RPBE//r2SCAN+rVV10 run on rearranged configuration of a-SiO₂ with free surface OH after HCl adsorption at 0.7 molecules/nm², reaction HCl(g) → HCl(surface, split or whole), A = 1.45 nm² per surface cell (remark: not checked against measurements; a rebuilt layer, which a real surface needn't reach; its edge-sharing tetrahedra may be unusually reactive; one patch of a glass that a learned potential made) finished: average reaction energy from zero to this coverage = -1.03 eV
r2SCAN run on SiC (space group P63mc), 4H polytype, in compression along [0001], other stresses relaxed finished: smallest eigenvalue ρv² of the acoustic tensor under 18% compressive strain = 48.8 GPa, smallest eigenvalue ρv² of the acoustic tensor under 21.5% compressive strain = 26.7 GPa, smallest eigenvalue ρv² of the acoustic tensor under 22% compressive strain = 34.4 GPa
HSE06 run on fluorine incorporated in place of oxygen in the amorphous InGaZnO₄ network, Fermi level at the conduction band edge, reference states ½F₂ and ½O₂, oxygen site with original nearest neighbors Ga (1.82 Å) and In (2.10, 2.11 Å) (remark: a learned potential made the glass; not checked against measurements; one site in one model) finished: energy of formation for charge state +1 = -1.17 eV
r2SCAN+rVV10 run on bare RuAl(110), N atom (bonded to 2 H and N, and to Ru of the surface; one of 2 alike) of intact adsorbed N2H4, coverage 1.00 per nm² finished: d(N–H) = 1.02 angstrom, internuclear distance of the nitrogen-nitrogen bond = 1.48 angstrom, adsorbate–surface N–Ru bond length = 2.21 angstrom, vertical position with respect to the top non-H surface atom prior to adsorption = 2.2 angstrom
r2SCAN+rVV10 run on one scandium atom on an unsupported, defect-free monolayer of 1H-MoSe₂, at its adsorption site finished: Bader charge on the Sc atom = 1.07 e, Hirshfeld magnetic moment of Sc = 1.43 μB, total spin magnetic moment = 3 μB, nearest-neighbor Sc–Se distance = 2.63 angstrom, nearest-neighbor Sc–Mo distance = 3.43 angstrom
PBE0-D3(BJ)//ωB97X-D3(BJ) run on gas-phase dissociative ionization e⁻ + c-Si6H12 → H11Si6 (SMILES [SiH]1[SiH2][SiH2][SiH2][SiH2][SiH2]1) + H⁺ + 2 e⁻, parent molecule: cyclohexasilane (remark: not checked against measurements) finished: Eth (thermochemical, 0 K) = 17.06 eV
ωB97M(2) with measured sublimation enthalpies run on reaction Mo(acac)3(g) + 15/4 CH3OH(g) → Mo(s) + 39/4 CO(g) + 9 CH4(g), acac: acetylacetonate (remark: the same calculation in ωB97M-V missed its lab check) finished: enthalpy of reaction at 298 K = 2.03 eV
r2SCAN with semicore states run on amorphous InGaZnO_x (In/Ga/Zn molar ratio 5/1/6), Zn atom (bonded to 4 O at 1.91 to 2.14 Å), quenched structure 4, no defects (remark: such values missed their lab check; a learned potential made the glass) finished: ⁶⁷Zn quadrupole coupling constant (C_Q) = 28.7 MHz